Computed values

Formula, Case, Functional, Remark, Result
"hydroxylated (-111) surface of monoclinic ZrO2, with 4.5 bridging OH groups per nm²", "reaction HfI4 → HfI3* + I*, 1.33 nm² supercell", rev-vdW-DF2//r²SCAN+rVV10, not checked against measurements, ΔE_rxn (separated reactants → adsorbed products) -2.71 eV
clean W(110) surface, "reaction Mo(CO)6 → Mo(CO)5* + CO* at a full inhibitor layer of (dimethylamino)trimethylsilane (bound by SiMe3(NMe2) → SiC5H14N* + ½ H2; 2.0 per nm²), less one molecule per cell,, 1.48 nm² supercell", rev-vdW-DF2//r²SCAN+rVV10, not checked against measurements; other bonds change too, ΔE_rxn (separated reactants → adsorbed products) -5.51 eV
Al(CH3CH(CH2)CH3)2* + CoCl2* → Al(CH3CH(CH2)CH3)2Cl* + CoCl* on the Al/Co-terminated CoAl(110) surface, -, optB88-vdW//rev-vdW-DF2, this method puts whole depositions too far uphill; the program warned about an electronic state, "reaction energy relative to isolated adsorbed species, without coadsorbate interactions -0.26 eV"
"bare Si(001)-(2×1) surface, biaxial strain −3.0%", "reaction 2 Bi (top layer) → Bi2(g) + a dimer vacancy (desorption of a group V dimer) at the two atoms of one dimer (bare Bi and bare Bi), 2.22 nm² surface cell", RPBE//r²SCAN+rVV10, not checked against measurements; its electronic state is in doubt, "energy change of reaction, final state = separated products 3.42 eV"
"a-SiOC (9 at.% C, H-free, Si42C10O64 supercell)", "reaction Si-O + H2O → Si-OH + H-O of one molecule with one Si-O bond, average of 3 typical bonds", rev-vdW-DF2 on r²SCAN+rVV10 geometries, the same calculation in r2SCAN+rVV10 missed its lab check on reaction energies; the glass is a bond-switching model; at some sites the attacked bond doesn't fully break, "reaction energy ΔE referenced to the isolated molecule and the bare glass, negative if favorable 0.50 eV"
the reaction CCC* → C2* + C* on Ru(10-15), -, rev-vdW-DF2, not checked against measurements, "reaction energy relative to isolated adsorbed species, without coadsorbate interactions -0.92 eV"
dimerized Si(100)-(2×1) surface saturated with one H atom per dimer atom, "reaction Si-H* + SiH3Cl → Si-Cl* + SiH4, 1.18 nm² supercell", ωB97M-V//r²SCAN+rVV10, not checked against measurements, "ΔE_rxn (separated reactants → adsorbed products) -0.25 eV; overall reaction energy, separated reactants to separated products -0.06 eV; energy required to desorb the gaseous product 0.19 eV"
the reaction cyclo[CH(SiH2)CHCHCHCH]* → (Cp)* + SiH2* on Ni-terminated δ-Ni2Si(100) (axes b < a < c), -, optB88-vdW//rev-vdW-DF2, not checked against measurements, "reaction energy relative to isolated adsorbed species, without coadsorbate interactions 0.23 eV"
"amorphous MoO3 with an OH density of 4.1 nm⁻², as a model of native Mo oxide", "reaction SiMe2(NMe2)2 → SiC6H18N2(H)* (in which the surface's O-H bond parts, with what it took from the surface in brackets; SiMe2(NMe2)2 = bis(dimethylamino)dimethylsilane), 1.46 nm² supercell", ωB97M-V//r²SCAN+rVV10, not checked against measurements; one patch of a glass that a learned potential made, ΔE_rxn (separated reactants → adsorbed products) -1.52 eV
the reaction SiClCH3* → CH3* + SiCl* on Si-terminated C49-TiSi2(021) (axes a < c < b), -, RPBE//rev-vdW-DF2, not checked against measurements, "reaction energy relative to isolated adsorbed species, without coadsorbate interactions -0.31 eV"
the reaction CH* → C* + H* on Si-terminated NbSi2(10-12), -, RPBE//rev-vdW-DF2, not checked against measurements, "reaction energy relative to isolated adsorbed species, without coadsorbate interactions 0.72 eV"
decomposition of adsorbed cyclo[C(CH2CH3)(SiI)CHCHCHCH] to adsorbed cyclo[C(CH2CH3)(Si)CHCHCHCH] and adsorbed I on Si-terminated IrSi(011) (cell axes b < a < c), -, optB88-vdW//rev-vdW-DF2, not checked against measurements, "reaction energy relative to isolated adsorbed species, without coadsorbate interactions 0.07 eV"
"α-AlF3(01-12), six-coordinated site", "ligand transfer F* + SiCl4 → Cl* + SiFCl3, which hands Cl to a top Al atom (originally bonded to 6 F; already with 1 Cl in place of as many F), 1.92 nm² surface cell", ωB97M-V//r²SCAN+rVV10, not checked against measurements; the product has a lower form, "overall reaction energy, separated reactants to separated products 1.60 eV; ΔE_des of the gaseous product 1.27 eV"
clean TiN(100), "reaction [C6H6N]* + Zr(NMe2)4 → NMe2* + [C6H6N]Zr(NMe2)3* (Zr(NMe2)4 = tetrakis(dimethylamido)zirconium) at a full inhibitor layer of aniline (bound by aniline → C6H6N* + ½ H2; 4.5 per nm²), less one molecule per cell,, 1.78 nm² supercell", optB88-vdW//r²SCAN+rVV10, "not checked against measurements; a product has no bond to the surface, and might desorb; other bonds change too", ΔE_rxn (separated reactants → adsorbed products) -0.22 eV
a-HfO2 (6.7 OH/nm²), "reaction O-H* + Ru(tmm)(CO)3 → O-Ru(CO)3(tmm·H)* (Ru(tmm)(CO)3 = tricarbonyl(trimethylenemethane)ruthenium) at a full inhibitor layer of acetylacetone (enol) (bound by Hacac + OH* → C5H7O2* + H2O; 3.3 per nm²), 1.19 nm² supercell", r²SCAN+rVV10, "not checked against measurements; a surface atom is drawn up, over an unknown barrier; one patch of a glass that a learned potential made", ΔE_rxn (separated reactants → adsorbed products) 1.98 eV
elementary step CH3C(O)2CC(CH2)O* + * → CH3C(O)O* + CH2C(C)O* on Mo(111), -, optB88-vdW//rev-vdW-DF2, not checked against measurements, "reaction energy relative to isolated adsorbed species, without coadsorbate interactions -0.65 eV"
bond scission of adsorbed CO2 that gives CO* and O* on rhodium (211), -, RPBE//rev-vdW-DF2, not checked against measurements, "reaction energy relative to isolated adsorbed species, without coadsorbate interactions -1.05 eV"
amorphous Al2O3 with 7.2 OH per nm², "reaction C2H5S* + H2 → EtSH + H* at a full inhibitor layer of ethanethiol (bound by EtSH + OH* → C2H5S* + H2O; 4.5 per nm²), 1.11 nm² cell", rev-vdW-DF2//r²SCAN+rVV10, r2SCAN+rVV10 missed its lab check on layers' densities and losses; one patch of a glass that a learned potential made; the slab has a lower form, "ΔE_rxn (separated reactants → adsorbed products) 0.61 eV; overall reaction energy, separated reactants to separated products 1.29 eV; energy required to desorb the gaseous product 0.68 eV"
otherwise unpassivated In0.25Ga0.75N(10-10) surface, "reaction H* + H* → H2(g) (recombinative desorption) at two bonded surface atoms (Ga-H and N-H), 1.39 nm² surface cell", rev-vdW-DF2//r²SCAN+rVV10, not checked against measurements; one random arrangement of the alloy, "energy change of reaction, final state = separated products 1.69 eV; energy of reaction to the adsorbed products (desorption not included) 1.59 eV; energy of desorption of the gaseous product 0.09 eV"
HCN* dissociation to CH* and N* on NiSi(010) with mixed Ni/Si termination (indexed with b < a < c), -, RPBE//rev-vdW-DF2, not checked against measurements, "reaction energy relative to isolated adsorbed species, without coadsorbate interactions -0.56 eV"
"amorphous SiO2 with a methylated surface, used as a model of SiOCH, having 2.8 Si-CH3 and 1.4 OH per square nanometer", "reaction [C4H9O3P]H* + HfCl4 → [C4H9O3P]HfCl3* + HCl at a full inhibitor layer of butylphosphonic acid (bound by BuPO3H2 + OH* → PC4H10O3* + H2O; 0.7 per nm²), 1.45 nm² supercell", rev-vdW-DF2//r²SCAN+rVV10, not checked against measurements; a chelated product may be lower; one patch of a glass that a learned potential made; the slab may have a lower form, "overall reaction energy, separated reactants to separated products -0.26 eV"
conversion of RhCl(CO)2* + SiCl3* to Rh(CO)2* + SiCl4* on the Si-terminated (011) slab of RhSi in the MnP structure (unit cell with b < a < c), -, rev-vdW-DF2, this method puts whole depositions too far uphill, "reaction energy relative to isolated adsorbed species, without coadsorbate interactions 0.75 eV"
the reaction CH3C(C)CH3* → CH3C(C)CH2* + H* on Al-terminated Al3Ti(110), -, RPBE//rev-vdW-DF2, not checked against measurements, "reaction energy relative to isolated adsorbed species, without coadsorbate interactions 0.51 eV"
hydrogenated amorphous silicon carbon nitride (SiCN:H) with 39 at.% H (model composition Si36N22C28H54), "reaction Si-N + H2S → Si-SH + H-N of one molecule with one Si-N bond, one 1.71 Å bond, chosen for its low-lying saddle point, between the attacked Si (bonded to 4 N) and the leaving N (bonded to 1 H and 2 Si, at 112° and 127° to the bond)", r²SCAN on r²SCAN+rVV10 geometries, the same calculation in r2SCAN+rVV10 missed its lab check on reaction energies; the glass is a bond-switching model; the attacked bond doesn't fully break; the product is barely a minimum, "reaction energy ΔE referenced to the isolated molecule and the bare glass, negative if favorable 0.46 eV"
reaction Pt(MeCp)(CH3)3* → Pt(CH3)3* + (MeCp)* on Si-terminated PtSi(011) (axes b < a < c), -, r²SCAN+rVV10//rev-vdW-DF2, this method puts whole depositions too far uphill, "reaction energy relative to isolated adsorbed species, without coadsorbate interactions -2.21 eV"
"amorphous Si40C44H60 (SiC:H, [H] = 42 at.%)", "reaction Si-Si + H2O → Si-OH + H-Si of one molecule with one Si-Si bond, at one 2.4 Å bond selected for low transition-state energy, attacked Si coordinated by 3 C and 1 Si, leaving Si by 3 C and 1 Si, its other bonds at 96°, 101° and 118° to the breaking bond", PBE0-D3(BJ) on r²SCAN+rVV10 geometries, the same calculation in r2SCAN+rVV10 missed its lab check on reaction energies; the glass is a bond-switching model, "reaction energy ΔE referenced to the isolated molecule and the bare glass, negative if favorable -0.39 eV"
Cl-covered Si0.5Ge0.5(100)-(2×1) in which both atoms of every dimer carry one Cl each, "reaction Cl* + B2H6 → H* + B2H5Cl, 1.22 nm² supercell", rev-vdW-DF2//r²SCAN+rVV10, not checked against measurements; one random arrangement of the alloy, "ΔE_rxn (separated reactants → adsorbed products) 0.21 eV; overall reaction energy, separated reactants to separated products 0.24 eV; energy required to desorb the gaseous product 0.04 eV"
elementary step CH3CH2CH2CH* + * → CH3CH2CH2C* + H* on RuAl(100) with Al termination, -, optB88-vdW//rev-vdW-DF2, not checked against measurements, "reaction energy relative to isolated adsorbed species, without coadsorbate interactions 0.74 eV"
"surface reaction CH3C(CH2)NCCHN_ads → CH3C(CH)NCCHN_ads + H_ads on CoSi(100), Co/Si termination", -, rev-vdW-DF2, not checked against measurements, "reaction energy relative to isolated adsorbed species, without coadsorbate interactions 0.54 eV"
SiH3CH3* dissociation into CH3* + SiH3* on the silicon-terminated (210) surface of TiSi (b < c < a setting), -, optB88-vdW//rev-vdW-DF2, not checked against measurements, "reaction energy relative to isolated adsorbed species, without coadsorbate interactions 0.44 eV"
reaction Mo(N(CH3)2)2* → Mo(CH3NCH2)(N(CH3)2)* + H* on Si-terminated Mo3Si(110), -, RPBE//rev-vdW-DF2, this method puts whole depositions too far uphill, "reaction energy relative to isolated adsorbed species, without coadsorbate interactions 0.27 eV"
reaction Al(N(CH3)2)2(Cp)* → Al(N(CH3)2)2* + (Cp)* on Al-terminated Al3Ta(110), -, r²SCAN+rVV10//rev-vdW-DF2, this method puts whole depositions too far uphill, "reaction energy relative to isolated adsorbed species, without coadsorbate interactions 0.18 eV"